{"compound": "PdAm(IO3)4", "space_group": "P1", "method": "r²SCAN", "net magnetic moment μ [μB per atom]": 0.39}
{"compound": "Ag₂Br₆CaNa₂", "space_group": "C2/m", "method": "r2SCAN+rVV10", "V/N [Å3/atom]": 26.8}
{"compound": "C₁₆H₂₂O₁₀Pb₂", "space_group": "P1̄", "method": "r2SCAN+rVV10 shifted to the HSE06 gap", "refractive index in the long-wavelength limit": 1.72, "ε_∞": 2.97, "refractive index at 589 nm": 1.76, "birefringence in the long-wavelength limit": 0.143, "birefringence at a wavelength of 589 nm": 0.157, "Abbe number": 30}
{"compound": "AuLa₆Zn₂", "space_group": "Fmmm", "method": "r²SCAN", "Drude plasma frequency [eV]": 3.07, "rms band velocity at the Fermi level [×10⁵ m/s]": 3.57, "ρ_0λ product [×10⁻¹⁶ Ω m²]": 20.8, "minimum plasma frequency [eV]": 2.56, "highest plasma frequency ω_p in any direction [eV]": 3.34, "resistivity–mean free path product along the best axis [×10⁻¹⁶ Ω m²]": 16.7}
{"compound": "Ca₃Pd₈Y", "space_group": "R3m", "method": "r²SCAN", "Y 4d PDOS per atom integrated over occupied states": 1.9, "band center ε_4d − E_F of occupied Y states [eV]": -2.74, "Pd 4d PDOS per atom integrated over occupied states": 9.5, "band center ε_4d − E_F of occupied Pd states [eV]": -2.89}
{"compound": "RhTiZn₆", "space_group": "P6̄m2", "method": "r²SCAN", "reflectivity for light of wavelength 450 nm [%]": 52, "reflectivity for light of wavelength 550 nm [%]": 49, "reflectivity for light of wavelength 633 nm [%]": 53, "reflectivity for light of wavelength 650 nm [%]": 53}
{"compound": "Br₅CoCuRb", "space_group": "C2/c", "method": "r2SCAN+U+rVV10", "shortest Co–Br bond length [angstrom]": 2.40, "shortest Cu–Br bond length [angstrom]": 2.41, "shortest Rb–Br bond length [angstrom]": 3.40}
{"compound": "Pd₂PtSr₂", "space_group": "C2/c", "method": "r²SCAN", "Sr 4d partial density of states at the Fermi level per eV per Sr atom": 0.25, "Pd 4d partial density of states at the Fermi level per eV per Pd atom": 0.18, "Pt 5d partial density of states at the Fermi level per eV per Pt atom": 0.28}
{"compound": "ordered HgSn₀.₅Ge₀.₅As₂", "space_group": "I4̄", "method": "r2SCAN+rVV10", "ε″ (interband, 0.5 eV)": 5.1, "ε″ (interband, 0.75 eV)": 5.6, "ε″ (interband, 1 eV)": 7.4, "ε″ (interband, 1.25 eV)": 14, "ε″ (interband, 1.5 eV)": 20, "ε″ (interband, 2 eV)": 13}
{"compound": "In₂Mg₄NiPt", "space_group": "P6̄m2", "method": "r²SCAN", "bulk modulus [GPa]": 80}
{"compound": "bismuth chromite", "space_group": "Pnma", "method": "r2SCAN+U", "principal EFG component V_zz at the Bi site [×10²¹ V/m²]": -13.7, "asymmetry parameter of the electric field gradient at Bi": 0.06, "modulus of the bismuth nuclear quadrupole coupling e²Qq/h [MHz]": 140, "highest-frequency Bi NQR line [MHz]": 23.3, "principal EFG component V_zz at the Cr site [×10²¹ V/m²]": 0.23, "asymmetry parameter of the electric field gradient at Cr": 0.39}
{"compound": "C₁₉H₁₅N₃", "space_group": "P1̄", "method": "r2SCAN+rVV10", "mean C Bader volume [Å^3]": 10.6, "mean H Bader volume [Å^3]": 6.7, "mean N Bader volume [Å^3]": 13.6}
{"compound": "Cr₂MnRb₂Se₆", "space_group": "C2/m", "method": "r2SCAN+rVV10", "magnetic moment at the Mn site [μB]": 3.38, "magnetic moment at the Cr site [μB]": 2.92}
{"compound": "B₃LaNiO₇", "space_group": "Cmme", "method": "r2SCAN+U shifted to the HSE06 gap", "energy at which direct absorption first reaches 1 per micrometre [eV]": 5.29, "theoretical absorption edge offset above E_g [eV]": 0.16, "energy at which direct absorption first reaches 10 per micrometre [eV]": 6.04, "589 nm absorption coefficient due to k-conserving transitions [per μm]": 0.00, "ideal PCE at 0.5 μm absorber thickness (direct transitions only) [%]": 0.0}
{"compound": "AsGa₃SeTe₂", "space_group": "Cm", "method": "r2SCAN+rVV10", "shear modulus μ [GPa]": 27.3, "elastic modulus [GPa]": 67.4, "Poisson coefficient": 0.24, "crystallographic density D_x [g cm⁻³]": 5.41, "bulk modulus [GPa]": 41.8, "elastic anisotropy (universal index)": 0.79}
{"compound": "GaLiO₄Pd", "space_group": "Imma", "method": "r2SCAN shifted to the HSE06 gap", "refractive index n along [100] at λ = 589 nm": 2.25, "n_b(589 nm)": 2.45, "refractive index along the c axis at 589 nm": 2.36}
{"compound": "NiPd₆Sn", "space_group": "P4/mmm", "method": "r²SCAN", "Ni 3d PDOS per atom integrated over occupied states": 8.6, "band center ε_3d − E_F of occupied Ni states [eV]": -2.38, "Pd 4d PDOS per atom integrated over occupied states": 9.4, "band center ε_4d − E_F of occupied Pd states [eV]": -2.72, "Sn 5s PDOS per atom integrated over occupied states": 1.4, "band center ε_5s − E_F of occupied Sn states [eV]": -7.95}
{"compound": "CsNaAsH", "space_group": "P3m1", "method": "r2SCAN+rVV10", "shortest As–H bond length [angstrom]": 1.54, "shortest Na–As bond length [angstrom]": 3.00, "shortest Cs–H bond length [angstrom]": 3.14}
{"compound": "CaCdF₈U", "space_group": "I4̄m2", "method": "r2SCAN+U", "electron effective mass for density of states calculations [m0]": 17, "300 K effective density of conduction-band states N_C [cm⁻³]": 1.8e+21, "gap to the next-higher conduction band in the same spin channel [eV]": 0.16, "spin splitting between the conduction band edges [eV]": 1.07, "effective mass of holes [m0]": 26, "hole density-of-states effective mass [m0]": 21}
{"compound": "SrScIrO6", "space_group": "P312", "method": "r²SCAN", "unscreened intraband plasma energy [eV]": 0.92, "minimum unscreened plasma energy over polarizations [eV]": 0.66, "first (lowest) plasmon energy [eV]": 0.76, "width of the transparent window on the high-energy side of the plasmon [eV]": 0.62, "total solar absorptance of an opaque surface [%]": 72, "daylight transmission at 10 nm thickness [%]": 49}
{"compound": "Al₃Au₄Ca₂Mg", "space_group": "P4̄m2", "method": "r²SCAN", "N(E_F) [per eV per atom]": 0.49}
{"compound": "C₁₀H₁₈N₂NiO₈", "space_group": "P2₁/c", "method": "r2SCAN+rVV10 shifted to the HSE06 gap", "energy at which direct absorption first reaches 1 per micrometre [eV]": 4.55, "theoretical absorption edge offset above E_g [eV]": 0.14, "energy at which direct absorption first reaches 10 per micrometre [eV]": 4.60, "589 nm absorption coefficient due to k-conserving transitions [per μm]": 0.00, "ideal PCE at 0.5 μm absorber thickness (direct transitions only) [%]": 0.0}
{"compound": "Ag₄Au₄Ge", "space_group": "I4/mmm", "method": "r²SCAN", "Ag 4d partial density of states at the Fermi level per eV per Ag atom": 0.049, "Au 5d partial density of states at the Fermi level per eV per Au atom": 0.077, "Ge 4s partial density of states at the Fermi level per eV per Ge atom": 0.080, "Ge 4p partial density of states at the Fermi level per eV per Ge atom": 0.57}
{"compound": "BiScTeY", "space_group": "R3m", "method": "r2SCAN+rVV10", "Y 4d PDOS per atom integrated over occupied states": 2.1, "band center ε_4d − E_F of occupied Y states [eV]": -2.49, "Sc 3d PDOS per atom integrated over occupied states": 1.8, "band center ε_3d − E_F of occupied Sc states [eV]": -2.57, "Bi 6s PDOS per atom integrated over occupied states": 1.6, "band center ε_6s − E_F of occupied Bi states [eV]": -11.27}